First-principles data

harmonic transition-state theory on optB88-vdW//rev-vdW-DF2 gives the surface reaction CH$_3$CH$_2$OH_ads → CH$_3$CHOH_ads + H_ads on Rh(111) with 6.0 × 10¹⁴ cm⁻² of preadsorbed Cl (surface cell area 1.01 nm²) (remark: the same calculation in rev-vdW-DF2 missed its lab check on clean surfaces' barriers; any barrier to entering the layer is left out) a log10 of the reactive uptake coefficient at 300 °C, excluding site blocking by the layer of -3.2.

harmonic transition-state theory on RPBE//rev-vdW-DF2 predicts that the reaction Ru(cymene)(chd)* → Ru(cyclo[C(C(CH3)2)CHCHC(CH3)CHCH])(chd)* + H* on Ru(0001) (chd: 1,3-cyclohexadiene, cymene: p-cymene) has a log₁₀ of the surface reaction probability per collision from the gas phase at 300 °C of -17.2.

harmonic transition-state theory on rev-vdW-DF2 gives the reaction Ni(CO)4* → Ni(CO)3* + CO* on Al/Ni-terminated NiAl(110) precovered with 2.1 C2H5 per nm² (surface cell area 0.94 nm²) (remark: this method missed its lab check on clean surfaces' barriers; no saddle was found on the path; may be too fast, as any rise to the separated fragments isn't counted) a log10 of the reactive uptake coefficient at 300 °C, excluding site blocking by the layer of 0.0.

harmonic transition-state theory on optB88-vdW//rev-vdW-DF2 predicts that Si$_3$H$_8$_ad → SiH$_3$SiH$_2$SiH$_2$_ad + H_ad on IrSi (011) (Si-terminated, axes b < a < c) (remark: the same calculation in rev-vdW-DF2 missed its lab check on barriers; it probably has a faster way to split; no saddle was found on the path) has a log₁₀ of the surface reaction probability per collision from the gas phase at 300 °C of 0.0.

harmonic transition-state theory on RPBE//rev-vdW-DF2 gives the surface reaction Si$_2$H$_6$_ads → SiH$_3$SiH$_2$_ads + H_ads on Mo(110) with 10.7 × 10¹⁴ cm⁻² of preadsorbed F (surface cell area 1.12 nm²) (remark: the layer has a lower arrangement that the search missed; any barrier to entering the layer is left out) a log10 of the reactive uptake coefficient at 300 °C, excluding site blocking by the layer of -7.6.

harmonic transition-state theory on RPBE//rev-vdW-DF2 predicts that SiH$_2$Cl$_2$(a) → SiHCl$_2$(a) + H(a) on Ti$_5$Si$_3$(0001)-Si/Ti (remark: the saddle has no imaginary mode on a rigid slab; its magnetic state may differ from rev-vdW-DF2's; the program warned about an electronic state; it probably has a faster way to split) has a log₁₀ of the surface reaction probability per collision from the gas phase at 300 °C of 0.0.

harmonic transition-state theory on RPBE//rev-vdW-DF2 gives Si$_3$H$_8$* dissociation to SiH$_3$SiHSiH$_3$* + H* on Ni-terminated δ-Ni$_2$Si(100) (cell axes ordered b < a < c) (remark: the barrier may be too low, as DFT didn't follow the whole path; it probably has a faster way to split) a log₁₀ of the surface reaction probability per collision from the gas phase at 300 °C of 0.0.

harmonic transition-state theory on RPBE//rev-vdW-DF2 gives the reaction SiCl4* → SiCl3* + Cl* on Si-terminated tetragonal MoSi2(112) precovered with 7.3 N per nm² (1.24 nm² cell) (remark: the layer has a lower arrangement that the search missed; the surface itself rearranges; may include a further rebuilding of the surface) a log10 of the reactive uptake coefficient at 300 °C, excluding site blocking by the layer of -15.4.